Calculated properties

* Sr₂Au₃Al₄Si in P-4m2: DFT (r2SCAN) worst-axis ρ_0λ 34.5 ×10⁻¹⁶ Ω m²
* Fe₅CuAl₆ in Cmmm: DFT (r2SCAN) worst-axis ρ_0λ 41.0 ×10⁻¹⁶ Ω m², current spin polarisation P -7 %
* Pd₃Pb₂Te₂ in Pmmn: DFT (r2SCAN) worst-axis ρ_0λ 51.9 ×10⁻¹⁶ Ω m²
* TiGaAl₂ in P4/mmm: DFT (r2SCAN) worst-axis ρ_0λ 9.82 ×10⁻¹⁶ Ω m²
* Ta₅Mo₄Ni in P4/mmm: DFT (r2SCAN) worst-axis ρ_0λ 20.0 ×10⁻¹⁶ Ω m²
* La₃Ni₂Cu₄ in C2/m: DFT (r2SCAN) worst-axis ρ_0λ 17.1 ×10⁻¹⁶ Ω m²
* LaCoZn in C2/m: DFT (r2SCAN) worst-axis ρ_0λ 45.6 ×10⁻¹⁶ Ω m²
* Sc₅In₂Si in I4/mcm: DFT (r2SCAN) worst-axis ρ_0λ 34.3 ×10⁻¹⁶ Ω m², current spin polarisation P 5 %